Calculations on TiTaCrRu [#99] with DFT (r2SCAN) yield a field gradient Vzz (Ti) of -0.47 ×10²¹ V/m², a field gradient's asymmetry (Ti) of 0.00, a quadrupole coupling size (Ti) of 2.81 MHz, a highest NQR line (Ti) of 0.601 MHz, a field gradient Vzz (Ta) of 0.40 ×10²¹ V/m² and a field gradient's asymmetry (Ta) of 0.00. With r2SCAN+rVV10, we obtain for C10H6AgNO2 [#15] a field gradient Vzz (Ag) of 15.4 ×10²¹ V/m², a field gradient's asymmetry (Ag) of 0.41, a field gradient Vzz (N) of -7.54 ×10²¹ V/m², a field gradient's asymmetry (N) of 0.16, a quadrupole coupling size (N) of 3.73 MHz and a highest NQR line (N) of 2.94 MHz. Calculations on C16H12CdCl2N4O2 [#15] with r2SCAN+rVV10 yield a field gradient Vzz (Cd) of 1.32 ×10²¹ V/m², a field gradient's asymmetry (Cd) of 0.54, a field gradient Vzz (O) of -13.5 ×10²¹ V/m², a field gradient's asymmetry (O) of 0.48, a quadrupole coupling size (O) of 8.34 MHz and a highest NQR line (O) of 2.40 MHz. Calculations on Y4Pt5Zn [#12] with DFT (r2SCAN) yield a field gradient Vzz (Zn) of 7.66 ×10²¹ V/m², a field gradient's asymmetry (Zn) of 0.13, a quadrupole coupling size (Zn) of 22.6 MHz and a highest NQR line (Zn) of 6.76 MHz.